Computed values

Zr3N2Se2Br2 (space group C2/m) was studied in HSE, where its theoretical least direct gap equals 1.41 eV.